Calculated properties

According to ωB97M-V//ωB97X-D3(BJ), gaseous WCl5(thf) (name: pentachloro(tetrahydrofuran)tungsten) has a W 5d weight in the excess-electron MO of the relaxed anion of 67 %, a Cl 3p weight in the excess-electron MO of the relaxed anion of 29 % and a root-mean-square radius of the excess electron's orbital at the optimized anion geometry of 1.7 Å.